Computed values

Pb₂CdBr₆ in P3̄, trigonal
functional: r2SCAN+rVV10
bulk modulus K: 14 GPa

CuNi₃O₆ in P1̄, triclinic
functional: r²SCAN
bulk modulus K: 110 GPa

Ta₆MnAl₆(112̄6) slab in R3̄m, rhombohedral
functional: r²SCAN
work function φ: 4.25 eV

CaMgSi in Pnma, orthorhombic
functional: r²SCAN
volumetric mass density: 2.24 g cm⁻³
energy relative to competing phases: -80 meV per atom
energy of cohesion: 3.32 eV/atom